formula; symmetry; system; theory; remark; result
KBiSSe; R3m; S(Se)× center, 28-atom cell; DFT-HSE06; -; "calculated largest gap near E_F 1.917 eV; calculated HOMO-LUMO energy gap ΔE_HL 1.917 eV"
Ru5Si3; Pbam; Sb substituting for Si (8-fold site), 1 in 12; rev-vdW-DF2; -; near-Fermi-level density of states (DOS, window half-width ≈ 0.4 eV) 0.775 states/eV per atom
V3Rh2Pt; P4/mmm; (110) face, 5.7 Å film; DFT-r2SCAN; -; near-Fermi-level density of states (DOS, window half-width ≈ 0.2 eV) 1.136 states/eV per atom
Nb3In; Pm-3n; Ni substituting for In, 1 in 8; DFT-HSE06; -; near-Fermi-level density of states (DOS, window half-width ≈ 0.4 eV) 0.960 states/eV per atom
WIrCo2; Cmcm; -; r²SCAN+rVV10; doubtful: it includes the strain energy of another functional's geometry; formation enthalpy -0.11 eV per atom
PtIn2; Fm-3m; -; DFT-PBEsol; -; near-Fermi-level density of states (DOS, window half-width ≈ 0.4 eV) 0.377 states/eV per atom
Sn3Ge9Si2; P1; -; DFT-HSE06; -; "calculated largest gap near E_F 0.519 eV; calculated HOMO-LUMO energy gap ΔE_HL 0.519 eV"
SrIrNiZn; -; film, in (11-20) orientation,, about 8 Å thick, with Ru for the outermost Ir; DFT-HSE06; doubtful; vacuum work function 3.61 eV